Calculated properties

Task: estimate the MS-B86bl result for MgCdHg2Se4 (I-42m).
Answer: computed band-gap energy 0.5 eV

Task: estimate the PET-OMAD-S (machine-learned potential) result for PdCuGa2 (Fm-3m).
Answer: heat of formation -0.3 eV per atom

Task: estimate the MACE-MPA-0 (machine-learned potential) result for TaAgNi2 (I4/mmm).
Answer: frequency of the lowest Γ-point optical mode (negative values denote imaginary frequencies) 105.4 cm⁻¹

Q: What does DFT (LDA) give for Hf2Ag (I4/mmm) (in the Ti2Ag lattice)?
A: The computed band-gap energy is 0.0 eV.

Task: estimate the hybrid DFT (HSE06) result for HfPb2 (Cmcm).
Answer: heat of formation 0.1 eV per atom

Q: What does hybrid DFT (HSE06) give for MgCdHgTe3 (P-4m2)?
A: The computed band-gap energy is 1.4 eV.

Q: What does DFT (LDA) give for Hg2SnGeP4 (I-4) (in the Hg2SnSiP4 lattice)?
A: The computed band-gap energy is 0.0 eV.

Q: What does r2SCAN+rVV10 give for Nb4Si3GeS4 (I-42m) (remark: without LO-TO splitting)?
A: The highest-frequency Γ mode without LO–TO splitting is 467 cm⁻¹.

Task: estimate the hybrid DFT (HSE06) result for Ba3Sc4O9 (R3) (in the Ba3Lu4O9 lattice).
Answer: computed band-gap energy 4.7 eV

Q: What does r2SCAN+SOC give for Ba2AgCu2 (R-3m)?
A: The computed band-gap energy is 0.0 eV.

Task: estimate the PET-OMat-S (machine-learned potential) result for defect chalcopyrite MnGa2Se4 ((001)-plane biaxial strain: -3.6%).
Answer: E_strain 9.378 meV per atom and average in-plane stress (σxx + σyy)/2 (tensile > 0) -1.685 GPa

Task: estimate the BLYP result for Ni10SnSi (C2/m).
Answer: magnetic moment 0.1 μB per atom

Q: What does SCAN+rVV10 give for Tl4CuAg3S4 (I-42m) (remark: doubtful: it includes the strain energy of another functional's geometry)?
A: The heat of formation is -0.3 eV per atom.

Q: What does DD-r2SCANH+SOC give for BaSe2 (C2/c)?
A: The computed Eg^dir is 2.058 eV.

Task: estimate the DFT (LDA) result for Ta3Ti2N5 (P-6m2).
Answer: density of electronic states g(E) within roughly 0.2 eV on either side of the Fermi level 0.527 states/eV per atom and maximum local spin moment 0.000 μ_B

Q: What does PET-OMat-S (machine-learned potential) give for Pd2NiGa (P4/mmm)?
A: The heat of formation is -0.4 eV per atom.

Q: What does DFT-PBEsol give for CsAg2YCl6 (R-3)?
A: The computed band-gap energy is 3.1 eV.

Q: What does r2SCAN-L give for CaLaPb6 (Fm-3m)?
A: The density of electronic states g(E) within roughly 0.4 eV on either side of the Fermi level is 0.532 states/eV per atom.

Q: What does hybrid DFT (HSE06) give for AlNiPt2 (P4/mmm)?
A: The computed band-gap energy is 0.0 eV.

Task: estimate the PBEsol+D3 result for NaLiCdSnS3Se (P1) (remark: doubtful).
Answer: directional harmonic mean hole mass ⟨1/mh*⟩⁻¹ 1.586 mₑ

Task: estimate the B3LYP result for MgCdSe2 (R3m) (under uniaxial strain of -1.2% in the [0001] direction).
Answer: computed Eg^dir 2.648 eV

Task: estimate the PET-OMat-S (machine-learned potential) result for CdZn3Se3Te (Pmm2) (under uniaxial strain of +1.2% in the [010] direction).
Answer: average volume per atom 27 A^3/atom

Task: estimate the MACE-MPA-0 (machine-learned potential) result for Pb4Ge3Si3 (Imm2).
Answer: frequency of the lowest Γ-point optical mode (negative values denote imaginary frequencies) 19.46 cm⁻¹

Q: What does DFT (LDA) give for NaCaP (F-43m)?
A: The average volume per atom is 24 A^3/atom.

Q: What does WC give for Nb2Sn (Cmmm) (in the Hf2Sn lattice)?
A: The density of electronic states g(E) within roughly 0.2 eV on either side of the Fermi level is 0.725 states/eV per atom.

Task: estimate the PET-OMAD-S (machine-learned potential) result for CaSnTe2 (P4/mmm) (remark: doubtful: the cell and its end members may not have kept one structure).
Answer: mixing energy relative to SnTe and CaTe in the Fm-3m structure 7.819 meV per atom

Q: What does DFT (r2SCAN) give for Nb2Mo4IrAl (Pm)?
A: The density of electronic states g(E) within roughly 0.2 eV on either side of the Fermi level is 1.092 states/eV per atom.

Q: What does hybrid DFT (HSE06) give for Cu2HgGeTe2SSe (Cm) (under uniaxial strain of -2.4% in the [001] direction) (remark: doubtful)?
A: The computed Eg^dir is 0.513 eV.

Q: What does hybrid DFT (HSE06) give for Ag2CuRu (I-4m2)?
A: The magnetic moment is 0.5 μB per atom.

Task: estimate the HSE06+D3 result for CdAt2 (R-3m) (at 1.5 GPa).
Answer: computed band-gap energy 2.1 eV

Q: What does HSE06@PBE give for Li12Bi3Sb (Pm-3m)?
A: The computed band-gap energy is 0.8 eV.

Q: What does DFT (r2SCAN) give for InAl2N3 (I-4m2) (+3% uniaxial strain along [110], other dimensions held)?
A: The E_strain is 8.482 meV per atom and the applied uniaxial stress (σ > 0 for tension) is 7.836 GPa.